Relaxed structures from a DFT study of randomly placed Ir atoms on Mo sites in Mo (Im-3m); 12.0 per 100 lattice sites

They can include metastable forms, forms that only their symmetry keeps from distorting, and reference structures, such as a clean host or a free molecule. Many lattices were held, and may come from another functional. Learned potentials proposed many of the starting structures, and made any amorphous part.

A periodic cell (24 Ir and 176 Mo atoms), relaxed in PBEsol with the lattice free:
200
Lattice="-3.1157 -6.2466 -12.4604 3.1153 -12.4717 6.2196 -14.0053 -1.5552 4.6656" pbc="T T T"
Mo -3.167 -6.289 -12.392
Mo -4.683 -7.81 -10.941
Mo -3.13 -9.322 -9.375
Mo -6.195 -6.232 -9.355
Mo -6.21 -9.355 -9.345
Mo -3.124 -6.207 -9.313
Ir -1.809 -14.042 -7.915
Mo -7.732 -10.945 -7.818
Mo -4.679 -10.946 -7.79
Mo -1.619 -10.896 -7.841
Mo -10.918 -10.793 -7.768
Mo -13.987 -7.835 -7.785
Mo -10.933 -7.772 -7.8
Mo -7.731 -7.778 -7.812
Mo -4.61 -7.811 -7.788
Mo -4.658 -4.685 -7.782
Mo -9.41 -12.49 -6.316
Mo -6.257 -12.457 -6.253
Mo -12.506 -6.247 -6.277
Mo -6.274 -15.634 -6.205
Mo -3.131 -15.628 -6.198
Mo -3.078 -12.435 -6.191
Mo -12.414 -9.377 -6.174
Mo -6.269 -9.361 -6.239
Mo -3.16 -9.371 -6.204
Mo -15.554 -9.303 -6.178
Ir -9.27 -9.306 -6.214
Mo -9.337 -6.306 -6.226
Mo -6.19 -6.254 -6.229
Mo -3.053 -6.195 -6.149
Mo -1.442 -7.879 -4.76
Mo -4.641 -17.165 -4.653
Mo -1.487 -17.133 -4.679
Mo -10.915 -14.004 -4.654
Mo -7.749 -13.977 -4.74
Mo -4.662 -14.029 -4.733
Mo -1.577 -14.016 -4.679
Mo -1.579 -10.957 -4.679
Mo -13.985 -10.947 -4.702
Mo -10.892 -10.914 -4.662
Mo -7.778 -10.927 -4.668
Mo -4.679 -10.908 -4.653
Mo -4.634 -7.796 -4.691
Mo -7.745 -4.687 -4.689
Mo -4.684 -4.671 -4.694
Mo -1.61 -4.582 -4.676
Mo -7.666 -17.247 -4.624
Mo -14.008 -14.046 -4.591
Mo -13.978 -7.789 -4.627
Mo -10.939 -7.784 -4.644
Mo -7.738 -7.747 -4.628
Ir -9.288 -15.627 -3.291
Mo -9.375 -18.671 -3.189
Mo -12.423 -12.473 -3.229
Mo -9.326 -12.518 -3.178
Mo -9.369 -9.342 -3.166
Mo -15.591 -6.248 -3.207
Mo -12.399 -6.198 -3.163
Mo -6.2 -18.748 -3.122
Mo -12.377 -15.678 -3.132
Mo -6.255 -15.59 -3.114
Mo -3.147 -15.606 -3.126
Mo -0.037 -15.497 -3.119
Mo -6.198 -12.474 -3.118
Mo -3.085 -12.465 -3.089
Mo -0.031 -9.566 -3.135
Mo -6.253 -9.352 -3.133
Mo -3.129 -9.294 -3.114
Mo -9.308 -6.186 -3.106
Mo -6.169 -6.213 -3.087
Mo -3.18 -3.179 -3.136
Mo -6.305 -3.062 -3.113
Ir -15.504 -9.466 -3.047
Mo -12.545 -9.401 -3.016
Ir -3.084 -6.288 -3.006
Ir 0.006 -12.504 -2.919
Ir -14.004 -14.058 -1.719
Mo -4.664 -17.16 -1.555
Mo -10.827 -17.107 -1.564
Mo -14.08 -16.977 -1.621
Mo -10.952 -14.016 -1.575
Mo -7.801 -14.022 -1.579
Mo -4.698 -14.04 -1.59
Mo -13.986 -11.131 -1.576
Mo -10.887 -10.932 -1.591
Mo -7.796 -10.918 -1.572
Mo -4.684 -10.911 -1.553
Mo -10.95 -7.79 -1.579
Mo -1.405 -7.835 -1.608
Ir -14 -7.615 -1.594
Mo -13.971 -4.705 -1.562
Mo -4.706 -4.649 -1.552
Mo -1.497 -4.544 -1.582
Ir -1.566 -1.555 -1.628
Mo -7.759 -17.18 -1.54
Mo -1.631 -14.079 -1.549
Mo -1.62 -10.877 -1.541
Mo -7.81 -7.799 -1.549
Mo -4.716 -7.842 -1.544
Mo -10.906 -4.715 -1.52
Mo -7.764 -4.695 -1.529
Ir 0.044 -12.474 -0.161
Ir -12.48 -18.629 -0.128
Mo -9.327 -15.58 -0.057
Mo -9.404 -9.359 -0.052
Ir -3.054 -6.272 -0.141
Mo -12.441 -15.655 -0.026
Mo -6.233 -15.621 0.016
Mo -3.132 -15.602 -0.002
Mo 0.026 -15.543 -0.037
Mo -12.433 -12.527 -0.021
Mo -9.346 -12.482 -0.044
Mo -6.211 -12.476 0.005
Mo -3.08 -12.452 0.031
Mo -6.257 -9.367 -0.003
Mo 0.077 -9.422 0.017
Mo -3.094 -9.286 -0.016
Mo -12.426 -6.274 0.039
Mo -0.054 -6.252 -0.021
Mo -9.31 -6.209 0.035
Mo -6.189 -6.242 0.038
Mo -3.123 -3.194 0.016
Mo -9.361 -3.064 -0.044
Mo -6.232 -3.101 0.014
Mo 0.037 -3.133 0.022
Ir -12.514 -9.443 0.062
Mo -7.77 -17.175 1.511
Mo -1.538 -14.084 1.525
Mo -10.936 -14.038 1.539
Mo -7.805 -14.011 1.505
Mo -4.671 -14.012 1.489
Mo -7.775 -10.908 1.546
Mo -4.687 -10.889 1.529
Mo -1.584 -10.888 1.509
Mo -10.876 -7.752 1.514
Mo -7.777 -7.821 1.515
Mo -14.113 -7.748 1.482
Mo -13.941 -4.683 1.531
Mo -7.779 -4.649 1.546
Mo -1.553 -4.641 1.536
Mo -10.85 -17.156 1.551
Mo 1.559 -14.04 1.612
Mo -10.81 -10.922 1.562
Mo 1.553 -10.945 1.593
Mo -4.672 -7.811 1.556
Mo -1.529 -7.816 1.608
Mo -4.697 -4.656 1.555
Mo -10.872 -4.645 1.576
Mo -7.788 -1.587 1.58
Mo -4.666 -1.564 1.555
Ir -12.533 -9.347 2.907
Mo -3.178 -6.224 3.009
Mo -0.062 -6.118 3.034
Mo -12.336 -15.648 3.113
Mo -9.258 -15.585 3.085
Ir -6.242 -15.584 3.105
Mo -9.292 -12.494 3.082
Mo -6.17 -12.508 3.149
Ir -3.11 -12.507 3.144
Mo -0.105 -12.478 3.054
Mo -12.359 -12.369 3.062
Mo -3.119 -9.415 3.087
Mo -0.01 -9.449 3.061
Mo -9.352 -9.29 3.057
Mo -12.382 -6.257 3.116
Mo -12.519 -3.073 3.119
Mo -9.348 -3.129 3.104
Mo -6.224 -9.373 3.155
Ir -6.424 -6.261 3.2
Mo -6.205 -3.135 3.17
Ir -9.245 -6.282 3.265
Mo -10.925 -14.019 4.641
Mo -7.883 -10.922 4.636
Mo -4.652 -10.857 4.625
Mo -4.569 -7.788 4.642
Ir -1.497 -7.769 4.637
Mo -7.832 -14.017 4.677
Mo -1.474 -14.05 4.683
Mo 1.612 -10.934 4.687
Ir -10.862 -10.842 4.741
Mo -1.505 -10.847 4.697
Mo -7.74 -7.955 4.691
Mo -10.96 -7.943 4.7
Mo -10.92 -4.626 4.662
Mo -4.63 -14.071 4.753
Ir -9.323 -6.281 6.022
Mo -9.346 -15.599 6.207
Mo -9.311 -12.493 6.236
Mo -3.11 -12.479 6.16
Mo -0.022 -12.466 6.223
Ir -6.203 -12.323 6.229
Mo -12.371 -6.226 6.192
Mo -12.519 -9.339 6.284
Mo -9.299 -9.284 6.279
Ir -6.194 -9.495 6.376
Mo -10.885 -13.989 7.722
Mo -10.888 -10.885 7.719
Mo -7.78 -14.06 7.81
Mo -7.908 -10.958 7.759
Ir -9.39 -12.454 9.555

A periodic cell (24 Ir and 176 Mo atoms), relaxed in PBEsol with the lattice free:
200
Lattice="0.0003 -6.2148 -12.4914 -12.4739 -6.2234 3.1275 -6.2163 12.4139 -6.2377" pbc="T T T"
Ir -7.799 4.605 -17.153
Mo -15.565 0.018 -15.594
Mo -12.459 0.021 -15.561
Mo -9.294 0.033 -15.606
Mo -12.482 3.14 -15.602
Mo -6.14 3.051 -15.583
Mo -9.375 3.091 -15.518
Mo -6.206 6.223 -15.543
Mo -7.795 4.677 -14.193
Mo -17.218 -1.561 -14.062
Mo -10.896 -1.584 -14.059
Mo -13.998 -1.541 -14.063
Mo -10.934 1.528 -14.051
Mo -7.755 1.548 -14.054
Mo -4.69 4.667 -14.07
Mo -4.652 -1.553 -14.018
Mo -7.803 -1.533 -14.013
Mo -17.144 1.502 -14.037
Mo -14.005 1.549 -14.02
Mo -4.692 1.506 -14.032
Mo -10.925 4.759 -14.047
Mo -15.569 -6.186 -12.487
Mo -12.482 -6.221 -12.486
Mo -6.234 -3.162 -12.529
Ir -15.554 -3.13 -12.52
Mo -12.506 -3.12 -12.476
Mo -3.093 -3.12 -12.488
Mo -15.567 -0.077 -12.482
Mo -12.467 -0.011 -12.463
Mo -6.221 0.004 -12.488
Mo -3.094 -0.005 -12.496
Mo -9.363 0.072 -12.493
Mo -15.55 3.09 -12.534
Mo -12.406 3.113 -12.488
Ir -9.344 3.164 -12.489
Mo -6.29 3.168 -12.483
Mo -9.249 6.156 -12.477
Ir -6.258 6.218 -12.482
Mo -9.354 -3.121 -12.431
Mo -6.173 9.212 -12.442
Mo -10.954 -7.752 -11.013
Mo -10.893 -4.708 -10.963
Mo -7.795 -4.732 -10.998
Mo -4.627 -4.698 -10.967
Mo -10.894 -1.535 -10.96
Mo -7.793 -1.496 -10.974
Mo -17.13 1.561 -10.951
Mo -14.04 -7.777 -10.908
Mo -4.61 -7.783 -10.916
Mo -1.551 -4.718 -10.947
Mo -1.554 -1.558 -10.896
Mo -4.653 -1.548 -10.933
Mo -14.042 1.524 -10.944
Mo -10.909 1.534 -10.92
Mo -7.744 1.535 -10.921
Mo -4.635 1.556 -10.927
Mo -4.608 4.607 -10.903
Mo -14.042 4.672 -10.863
Mo -10.952 4.698 -10.878
Mo -7.786 7.773 -10.878
Mo -7.678 -7.705 -10.813
Mo -14.005 -4.663 -10.824
Mo -13.993 -1.561 -10.84
Mo -7.755 4.64 -10.847
Ir -6.364 -3.155 -9.55
Mo -15.663 -3.105 -9.495
Mo -12.431 -9.328 -9.376
Ir -9.355 -9.305 -9.41
Mo -12.439 -6.244 -9.371
Mo -9.338 -6.209 -9.364
Mo -6.233 -6.113 -9.416
Mo -3.15 -6.147 -9.354
Mo -12.314 -3.107 -9.401
Ir -9.26 -3.137 -9.358
Mo -3.244 -3.077 -9.403
Mo -6.242 -0.056 -9.369
Mo -15.656 0.009 -9.38
Mo -3.156 -0.036 -9.375
Mo -12.496 3.025 -9.428
Mo -15.584 3.097 -9.371
Mo -9.335 3.071 -9.429
Mo -6.189 6.198 -9.385
Mo -12.501 6.401 -9.431
Mo -6.182 9.304 -9.36
Mo -9.341 -0.062 -9.344
Mo -12.458 -0.001 -9.34
Mo -6.213 3.06 -9.347
Mo -3.144 3.073 -9.31
Mo -9.302 6.203 -9.313
Ir -11.103 4.65 -7.99
Mo -10.928 -7.755 -7.803
Mo -10.938 -4.681 -7.846
Mo -1.623 -4.565 -7.844
Ir -14.051 -4.5 -7.848
Ir -14.057 -1.687 -7.838
Ir -4.777 -1.684 -7.751
Mo -7.694 -1.574 -7.76
Ir -1.386 -1.598 -7.823
Mo -10.926 -1.508 -7.761
Mo -4.722 1.431 -7.787
Mo -17.091 1.536 -7.762
Mo -14.013 1.519 -7.81
Mo -7.8 1.534 -7.827
Mo -10.902 1.604 -7.811
Mo -7.78 4.6 -7.814
Mo -4.692 4.612 -7.782
Mo -17.049 4.667 -7.784
Ir -13.928 4.736 -7.848
Mo -10.947 7.707 -7.831
Mo -7.764 7.742 -7.799
Mo -4.66 7.734 -7.792
Mo -7.77 -7.707 -7.744
Mo -7.678 -4.62 -7.698
Ir -4.759 -4.515 -7.658
Mo -12.457 -9.374 -6.296
Mo -12.488 -6.216 -6.311
Mo -9.36 -6.221 -6.254
Mo -9.386 -3.122 -6.332
Mo -3.11 -0.015 -6.3
Mo -9.382 3.216 -6.284
Ir -9.391 6.138 -6.28
Mo -6.27 6.151 -6.252
Mo -6.192 9.266 -6.256
Mo -6.224 -6.21 -6.216
Mo -12.432 -3.095 -6.212
Mo -3.05 -3.104 -6.215
Mo -15.569 0 -6.226
Mo -12.442 0.027 -6.228
Mo -9.324 0.036 -6.232
Mo -6.24 3.026 -6.187
Mo -15.535 3.114 -6.187
Mo -12.454 3.076 -6.226
Mo -3.096 3.072 -6.242
Mo -12.26 6.203 -6.199
Mo -15.543 6.256 -6.189
Mo -9.367 9.205 -6.244
Mo -6.281 -2.963 -6.008
Ir -6.388 -0.053 -6.04
Mo -11.03 -4.764 -4.82
Mo -4.651 -4.643 -4.761
Mo -4.516 -1.529 -4.754
Mo -10.956 -7.803 -4.683
Mo -14.074 -4.738 -4.721
Mo -7.838 -4.584 -4.689
Mo -14.015 -1.595 -4.716
Mo -1.477 -1.545 -4.69
Mo -14.027 1.534 -4.678
Mo -4.597 1.522 -4.68
Mo -10.89 1.621 -4.655
Mo -7.826 1.562 -4.659
Mo -17.092 4.636 -4.666
Mo -7.843 4.644 -4.664
Mo -13.949 4.662 -4.702
Mo -4.654 4.652 -4.7
Mo -13.935 7.713 -4.663
Mo -4.697 7.719 -4.698
Mo -7.785 7.794 -4.653
Mo -10.858 -1.507 -4.623
Mo -10.899 7.757 -4.631
Ir -8.041 -1.693 -4.508
Ir -10.892 4.59 -4.473
Ir -9.621 -3.403 -3.235
Mo -12.446 -3.163 -3.153
Mo -12.457 -6.205 -3.092
Mo -9.425 -6.157 -3.141
Mo -3.093 -3.131 -3.117
Ir -6.084 -2.975 -3.11
Mo -6.216 -0.084 -3.138
Mo -15.572 -0.023 -3.127
Mo -12.445 -0.026 -3.148
Mo -3.087 -0.007 -3.144
Mo -9.352 0.126 -3.093
Mo -15.567 3.097 -3.06
Mo -12.494 3.052 -3.072
Ir -6.225 3.098 -3.093
Mo -3.133 3.124 -3.122
Mo -6.205 6.134 -3.131
Mo -9.259 3.103 -3.031
Mo -8.057 -1.724 -1.796
Mo -13.997 -4.676 -1.556
Mo -7.792 -4.713 -1.553
Mo -13.994 -1.586 -1.577
Ir -10.879 -1.609 -1.551
Mo -4.554 -1.567 -1.564
Mo -4.634 1.527 -1.555
Mo -1.52 -1.576 -1.526
Mo -14.006 1.487 -1.548
Mo -10.91 1.511 -1.52
Mo -7.785 1.486 -1.544
Mo -1.554 1.534 -1.55
Mo -10.921 -4.596 -1.426
Ir -6.327 -0.243 -0.214
Mo -6.27 -3.054 -0.058
Mo -12.464 -6.248 0.015
Mo -12.511 -3.137 0.029
Mo -9.263 -0.101 0.011
Mo -3.137 -0.018 -0.017
Ir -9.183 -3.068 0.205
Mo -10.937 -4.673 1.581
Mo -12.473 -6.219 3.123

A periodic cell (24 Ir and 176 Mo atoms), relaxed in PBEsol with the lattice free:
200
Lattice="0.0016 12.4159 6.2246 -0.0024 6.2186 -12.4704 -15.6017 -0.0003 -0.0032" pbc="T T T"
Ir -7.739 7.861 -10.967
Ir -14.158 7.78 -10.89
Mo -4.757 7.79 -10.907
Mo -1.574 7.768 -10.888
Mo -10.844 7.82 -10.796
Mo -12.459 6.225 -9.487
Mo -9.336 6.211 -9.372
Mo -3.206 9.308 -9.355
Mo -12.457 9.397 -9.356
Mo -3.145 6.228 -9.331
Mo -0.036 6.196 -9.309
Mo -6.242 6.282 -9.308
Mo -0.068 9.358 -9.346
Mo -9.25 9.486 -9.32
Mo -12.426 12.435 -9.291
Ir -6.227 9.384 -9.185
Ir -1.742 13.899 -7.894
Mo -4.657 13.991 -7.873
Mo -14.019 4.714 -7.841
Mo -10.923 4.685 -7.772
Mo -7.794 4.704 -7.787
Mo -4.685 4.655 -7.781
Mo -1.606 4.711 -7.794
Mo -14.001 7.797 -7.844
Ir -10.923 7.771 -7.79
Mo -7.886 7.778 -7.794
Mo -14.065 10.901 -7.83
Mo -1.657 10.97 -7.795
Mo -10.856 14.006 -7.756
Mo -4.662 7.754 -7.732
Mo -1.552 7.812 -7.745
Mo -10.903 10.799 -7.745
Mo -7.761 11.013 -7.686
Ir -4.626 11.103 -7.714
Mo -14.04 14.023 -7.727
Ir -7.757 14.012 -7.696
Mo -0.135 15.56 -6.386
Mo -15.588 6.127 -6.254
Mo -12.517 6.226 -6.252
Mo -6.26 9.311 -6.286
Mo -15.579 9.358 -6.3
Mo -0.021 18.592 -6.264
Mo -12.559 3.141 -6.242
Mo -9.39 3.137 -6.23
Mo -9.354 6.199 -6.211
Mo -6.24 6.206 -6.226
Mo -3.13 6.191 -6.17
Mo -3.176 9.327 -6.241
Mo -12.519 9.398 -6.216
Mo -9.334 9.353 -6.207
Mo -15.555 12.382 -6.249
Ir -12.484 12.43 -6.184
Mo -9.469 12.41 -6.241
Mo -12.45 15.507 -6.242
Mo -9.378 15.59 -6.239
Mo -6.142 15.556 -6.203
Ir -12.344 18.604 -6.203
Mo -9.414 18.621 -6.247
Mo -3.123 18.608 -6.23
Mo -6.256 12.453 -6.147
Mo -3.091 12.536 -6.136
Ir -3.21 15.518 -6.109
Mo -4.718 4.547 -4.698
Mo -7.807 4.634 -4.666
Mo -10.938 4.664 -4.678
Mo -1.563 4.673 -4.69
Mo -14.091 7.782 -4.696
Mo -10.946 7.776 -4.732
Mo -7.803 7.758 -4.682
Ir -1.448 7.879 -4.741
Mo -4.674 10.841 -4.678
Mo -1.567 10.843 -4.695
Mo -14.093 10.864 -4.653
Mo -7.786 10.894 -4.669
Mo -7.847 14.021 -4.685
Mo -1.459 13.988 -4.673
Ir -14.198 14.167 -4.735
Mo -14.117 17.073 -4.707
Mo -1.544 17.103 -4.668
Mo -7.747 17.165 -4.723
Mo -14.045 4.683 -4.636
Mo -4.669 7.754 -4.643
Mo -10.897 10.869 -4.621
Mo -4.734 13.937 -4.613
Mo -10.88 17.044 -4.616
Mo -4.691 17.165 -4.648
Ir -10.823 14.049 -4.476
Mo -12.516 12.407 -3.295
Mo -15.59 3.075 -3.185
Mo -6.225 6.156 -3.171
Ir -3.06 6.208 -3.171
Mo -6.264 9.337 -3.192
Mo -3.131 15.514 -3.165
Mo -6.253 3.031 -3.06
Mo -12.483 3.094 -3.125
Mo -9.365 3.094 -3.135
Mo -3.079 3.166 -3.098
Mo -12.494 6.226 -3.117
Mo -9.363 6.21 -3.118
Mo -0.023 6.169 -3.112
Mo -12.48 9.33 -3.121
Mo -9.348 9.293 -3.114
Mo -3.132 9.272 -3.059
Mo -15.585 12.393 -3.12
Mo -9.317 12.357 -3.112
Mo -6.257 12.421 -3.084
Mo -3.124 12.382 -3.123
Mo -12.517 15.621 -3.149
Mo -9.266 15.608 -3.101
Mo -6.236 15.555 -3.122
Mo -15.588 9.317 -3.044
Mo -0.044 15.547 -3.024
Mo -4.537 1.415 -1.729
Mo -13.945 13.944 -1.674
Ir -10.918 13.999 -1.668
Mo -1.532 1.515 -1.559
Mo -10.925 1.582 -1.585
Mo -10.949 4.681 -1.573
Mo -7.854 4.656 -1.576
Mo -4.67 4.737 -1.602
Mo -7.765 7.743 -1.552
Mo -14.042 7.755 -1.553
Mo -10.919 7.781 -1.575
Mo -1.509 7.751 -1.599
Mo -7.798 10.836 -1.551
Mo -4.713 10.827 -1.569
Mo -1.531 10.85 -1.612
Mo -10.928 10.92 -1.554
Mo -7.854 13.969 -1.579
Mo -1.571 13.95 -1.598
Mo -14.063 1.531 -1.508
Mo -14.033 4.628 -1.549
Mo -1.524 4.635 -1.525
Ir -4.83 7.73 -1.529
Mo -14.027 10.874 -1.543
Mo -4.7 13.951 -1.512
Mo -7.917 1.579 -1.422
Ir -6.053 2.991 -0.237
Mo -0.043 3.105 -0.052
Mo -3.084 6.249 -0.111
Mo -3.105 12.328 -0.064
Ir -15.526 15.5 -0.064
Mo -3.06 15.527 -0.058
Mo -12.472 3.006 -0.009
Mo -9.438 3.136 -0.006
Mo -3.155 3.088 -0.024
Mo -6.288 6.061 -0.002
Mo -15.591 6.198 0.002
Mo -12.475 6.168 0.011
Mo -9.363 6.197 0.034
Mo -12.498 9.32 -0.002
Mo -9.353 9.293 -0.02
Mo -6.211 9.345 0.005
Ir -3.091 9.33 0.047
Mo -12.485 12.428 -0.017
Mo -9.352 12.397 0.022
Mo -6.27 12.399 0.02
Mo -15.585 12.478 -0.022
Mo -6.277 15.516 -0.026
Mo -0.023 9.329 0.066
Mo -7.737 4.478 1.447
Mo -14.046 4.602 1.546
Mo -4.672 4.635 1.534
Mo -1.531 7.648 1.533
Mo -7.791 7.738 1.536
Mo -4.733 7.716 1.47
Mo -1.55 10.947 1.515
Ir -4.602 13.948 1.536
Mo -10.916 13.969 1.504
Mo -7.801 13.985 1.532
Mo -1.602 13.987 1.54
Mo -10.942 4.647 1.553
Mo -1.574 4.624 1.556
Mo -14.01 7.704 1.563
Mo -10.941 7.784 1.554
Mo -7.82 10.828 1.552
Mo -14.014 10.868 1.557
Mo -10.922 10.864 1.551
Mo -4.722 10.966 1.613
Mo -14.026 13.939 1.575
Mo -3.194 6.18 2.933
Mo -3.068 9.273 2.891
Ir -9.31 6.139 3.022
Mo -6.354 6.103 3.034
Mo -6.208 9.238 3.02
Mo -15.55 6.249 3.13
Mo -9.35 9.241 3.068
Ir -15.597 9.33 3.073
Mo -12.502 9.312 3.127
Mo -15.553 12.371 3.114
Mo -9.333 12.375 3.122
Mo -2.971 12.376 3.059
Mo -12.446 12.397 3.162
Ir -6.405 12.526 3.211
Ir -4.624 10.828 4.515
Mo -10.887 10.83 4.639
Mo -1.706 10.797 4.627
Mo -7.725 10.754 4.669
Mo -14.065 10.854 4.724
Mo -6.214 12.455 6.124
